Computed values

[DFT (LDA)] Zr3CN2 (Immm), +3.6% shear strain between [001] and [010]: DOS within ~0.2 eV of E_F = 0.289 states/eV per atom
[DFT-r2SCAN] rhombohedral hafnium tungsten carbide HfWC2 (R-3m), (11-20)-plane biaxial strain: +1.2%: DOS within ~0.2 eV of E_F = 0.265 states/eV per atom, Fermi velocity averaged over the Fermi surface = 6.331 10⁵ m/s, energy difference ΔE with respect to the unstrained lattice = 6.558 meV atom⁻¹, average in-plane stress (σ_xx + σ_yy)/2 (tensile > 0) = 7.765 GPa
[DFT-PBE] A15 Mo3Si (Pm-3n): DOS within ~0.2 eV of E_F = 0.506 states/eV per atom
[revTPSS] rhombohedral intermetallic Co2Pd2Mn (R3m): DOS within ~0.2 eV of E_F = 0.852 states/eV per atom, spin polarisation in the vicinity of the Fermi level = -48.09 %, maximum local spin moment = 3.474 μB
[DFT (LDA)] monoclinic CdNSe3 (C2/m): DOS within ~0.2 eV of E_F = 0.274 states/eV per atom
[DFT-PBE] trigonal AsGa3Sb2 (P3m1), uniaxially strained by +1.2% along [1-100]: DOS within ~0.2 eV of E_F = 0.030 states/eV per atom
[DFT-PBEsol] CaF2-type CoSi2, (001) in-plane biaxial strain of +1.6%, no out-of-plane cell relaxation: DOS within ~0.2 eV of E_F = 0.353 states/eV per atom, Fermi velocity averaged over the Fermi surface = 7.288 10⁵ m/s, energy difference ΔE with respect to the unstrained lattice = 8.067 meV atom⁻¹, average in-plane stress (σ_xx + σ_yy)/2 (tensile > 0) = 6.189 GPa
[DFT-PBEsol] vanadium niobium selenide VNbSe4, sheet: DOS within ~0.2 eV of E_F = 0.712 states/eV per atom, spin polarisation in the vicinity of the Fermi level = -1.30 %, maximum local spin moment = 0.713 μB
[DFT-PBE] monoclinic tantalum chloride Ta2Cl (C2/m): DOS within ~0.2 eV of E_F = 0.666 states/eV per atom, Fermi velocity averaged over the Fermi surface = 4.074 10⁵ m/s
[DFT (LDA)] rhombohedral zirconium molybdenum nitride ZrMoN2 (R-3m), +4.5% uniaxial deformation along [1-100], cell otherwise fixed: DOS within ~0.2 eV of E_F = 0.625 states/eV per atom, Fermi velocity averaged over the Fermi surface = 3.904 10⁵ m/s
[vdW-DF] HfMoPt8 (P-1), +1.2% uniaxial strain along [001]: DOS within ~0.2 eV of E_F = 1.089 states/eV per atom, energy difference ΔE with respect to the unstrained lattice = 1.423 meV atom⁻¹, longitudinal stress in uniaxial tension (+) or compression (−) = 2.304 GPa
[DFT-r2SCAN] hexagonal intermetallic LuAgSn (P-62m), lattice fixed to that of ScAgSn: DOS within ~0.2 eV of E_F = 0.132 states/eV per atom
[DFT-PBEsol] hexagonal intermetallic ScTi6Nb (P-6m2), applied [1-100]–[0001] shear of +1.5%: DOS within ~0.2 eV of E_F = 1.122 states/eV per atom, energy difference ΔE with respect to the unstrained lattice = 0.428 meV atom⁻¹, stress in shear = 0.517 GPa
[DFT-PBE] trigonal C4Si2TaTi (P3m1): DOS within ~0.2 eV of E_F = 0.279 states/eV per atom
[DFT-r2SCAN] tetragonal titanium vanadium oxide TiVO4 (I-4m2), applied [110]–[001] shear of +4.5%: DOS within ~0.2 eV of E_F = 0.497 states/eV per atom, spin polarisation in the vicinity of the Fermi level = 100 %, maximum local spin moment = 1.038 μB
[DFT-r2SCAN] hexagonal platinum germanide Pt2Ge (P63/mmc), lattice fixed to that of Ni2Ge: DOS within ~0.2 eV of E_F = 0.356 states/eV per atom
[WC] cubic intermetallic LuMg3 (Pm-3m): DOS within ~0.2 eV of E_F = 0.798 states/eV per atom, Fermi velocity averaged over the Fermi surface = 5.240 10⁵ m/s
[DFT-PBE] tetragonal intermetallic Ti4IrCu3 (P4/mmm): DOS within ~0.2 eV of E_F = 1.178 states/eV per atom
[rVV10] monoclinic ordered Hf0.2Zr0.6Ti0.2N (Cm): DOS within ~0.2 eV of E_F = 0.367 states/eV per atom
[optB88-vdW] hexagonal titanium molybdenum sulfide TiMoS4 (P-6m2), uniaxially strained by -1.5% along [1-100] (remark: doubtful): DOS within ~0.2 eV of E_F = 0.167 states/eV per atom
[DFT-r2SCAN] Sr4Ga2PN (Amm2): DOS within ~0.2 eV of E_F = 0.416 states/eV per atom
[PBE+rVV10L] monoclinic ordered NiGe0.25Si0.75 (Pm), uniaxially strained by +2% along [010]: DOS within ~0.2 eV of E_F = 0.260 states/eV per atom
[r2SCAN+rVV10] AgIn (R-3m), +2% biaxial strain in the (0001) plane: DOS within ~0.2 eV of E_F = 0.341 states/eV per atom
[DFT-PBEsol] TiMoCo4 (F-43m): DOS within ~0.2 eV of E_F = 1.723 states/eV per atom
[DFT (LDA)] hexagonal gold germanide Au2Ge (P63/mmc): DOS within ~0.2 eV of E_F = 0.275 states/eV per atom
[DFT-PBE] Ru2CoCuAl2 (P4/mmm): DOS within ~0.2 eV of E_F = 1.129 states/eV per atom, polarization-averaged intraband plasma energy = 4.700 eV, in-plane Drude plasma frequency = 5.252 eV, mean ρ_0 × λ over crystal directions = 7.859 10⁻¹⁶ Ω m², ρλ perpendicular to the c-axis = 6.594 10⁻¹⁶ Ω m², bulk resistivity × MFP, c direction = 12.75 10⁻¹⁶ Ω m²
[DFT-PBE] tetragonal europium zinc germanide EuZn2Ge2 (P4/nmm), applied [110]–[001] shear of +4.5% (remark: doubtful): DOS within ~0.2 eV of E_F = 0.475 states/eV per atom, spin polarisation in the vicinity of the Fermi level = 55.13 %
[DFT-r2SCAN] orthorhombic intermetallic TaNbRu5Co (Pmm2): DOS within ~0.2 eV of E_F = 1.025 states/eV per atom, spin polarisation in the vicinity of the Fermi level = -15.88 %, maximum local spin moment = 1.376 μB
[revPBE] ReB2-type RuB2 (P63/mmc): DOS within ~0.2 eV of E_F = 0.337 states/eV per atom
[DFT-PBEsol] tetragonal intermetallic RuRh2CoAl4 (P4mm): DOS within ~0.2 eV of E_F = 0.303 states/eV per atom
[r2SCAN+rVV10] monoclinic tantalum platinum selenide TaPtSe4 (P2/m): DOS within ~0.2 eV of E_F = 0.510 states/eV per atom
[DFT-PBE] hexagonal chromium molybdenum nitride CrMoN2 (P63/mmc), (0001)-plane biaxial strain: +2.4%: DOS within ~0.2 eV of E_F = 0.682 states/eV per atom, energy difference ΔE with respect to the unstrained lattice = 21.70 meV atom⁻¹, average in-plane stress (σ_xx + σ_yy)/2 (tensile > 0) = 14.59 GPa